DFT results

Crystal & Case & Method & Remark & Activation energy of the reverse reaction from the separately adsorbed products [eV] \\
\hline
the reaction MoO2Br2* → MoO2Br* + Br* on Mo(110) precovered with 10.7 O per nm² & 1.12 nm² cell & rev-vdW-DF2 & this method missed its lab check on clean surfaces' barriers; the layer rearranges into a higher form than its reference, and a lower one may exist; the layer has a lower arrangement that the search missed; the barrier may be too high, as the path starts above the reactants' lowest state & 1.26 \\